Computed values

Within ωB97M-V//ωB97X-D3(BJ), the gas-phase dissociative electron attachment e⁻ + SiH2(NH2)2 → SiH2(NH2)⁻ + NH2 (remark: not checked against measurements) is found to have a thermochemical threshold E_th(0 K) of 3.57 eV.
the gas-phase dissociative ionization e⁻ + LaMe2 → LaMe + CH3⁺ + 2 e⁻ was studied in ωB97M-V//ωB97X-D3(BJ) (remark: not checked against measurements), where its thermochemical threshold E_th(0 K) equals 12.24 eV.